Calculated properties

At the r²SCAN+U level, NiSe2O5 (Pbcn, orthorhombic) shows an electron density of states mass of 1.2 m_e, an effective density of conduction states at 300 K of 3.4e+19 per cm³, a distance to the next conduction band of its spin of 0.28 eV, a hole mass of 1.3 m_e, a hole density of states mass of 1.5 m_e and an effective density of valence states at 300 K of 4.7e+19 per cm³.
According to r²SCAN+rVV10, Pr(NO3)(OH)2 (P21) has a mean Bader charge (Pr) of 2.32 e, a mean Bader charge (N) of 0.91 e, a mean Bader charge (H) of 0.60 e and a mean Bader charge (O) of -0.88 e.
According to r2SCAN, YRuZn4 (F-43m, cubic) has a log moment slope with log volume of 16.2 and a hydrostatic bulk modulus of 121 GPa.
At the r2SCAN level, Th6AsSe2S3 (C2/m, monoclinic) shows an energy of formation of -1.87 eV per atom.
According to r2SCAN, Rb3Co2Cl8 (R-3m, rhombohedral) has a Curie Weiss temperature of -0.77 K.
According to r2SCAN, RuIrO4 (Cmmm) has an elastic constant (C11) of 532 GPa, an elastic constant (C12) of 69.8 GPa, an elastic constant (C13) of 197 GPa, an elastic constant (C22) of 514 GPa, an elastic constant (C23) of 204 GPa and an elastic constant (C33) of 628 GPa.
At the r2SCAN level, La2CuPtO6 (P21/m, monoclinic) shows an energy of formation of -2.27 eV per atom.
According to r2SCAN, Co3Ir (Imm2, orthorhombic) has a unscreened plasma energy of free electrons of 5.25 eV, a plasmonic quality −ε1/ε2 at 633 nm of 0.25, a sunlight absorbed by an opaque piece of 32 %, a daylight through a 10 nm film of 11 % and a mean interband ε2 from 800 to 2500 nm of 47.
At the r2SCAN level, NiCu2Au4 (I4/mmm) shows a colour CIELAB (L*) of 83, a colour CIELAB (a*) of -2, a colour CIELAB (b*) of 4 and a colour CIELAB (C*) of 5.
According to r2SCAN, RbBeInF4 (P21/m, monoclinic) has a volume of 18.4 Å³ per atom.
According to r2SCAN, ScAgIn (P63/mmc) has an energy of formation of -0.39 eV per atom.
At the r2SCAN level, Sc2ZrRh (P4/mmm, tetragonal) shows a nearest neighbours (Sc–Rh) of 2.78 Å and a nearest neighbours (Sc–Zr) of 3.23 Å.
According to r2SCAN, K2Ba(SO4)2 (R-3m, rhombohedral) has an energy of formation of -2.24 eV per atom.
According to r2SCAN, Y4Pd2Zn (R-3m) has a nearest neighbours (Y–Pd) of 2.98 Å and a nearest neighbours (Y–Zn) of 3.05 Å.
According to r²SCAN+rVV10, Ba3Te2Se (Immm, orthorhombic) has a volume of 40.8 Å³ per atom.
According to r2SCAN, NaAm3Ti2Sb2O14 (C2/m, monoclinic) has an energy above hull of 0.0 meV/atom, a cohesive energy of 5.59 eV/atom, a density of 7.91 g/cm³ and a formation energy with spin-orbit coupling of -2.778 eV/atom.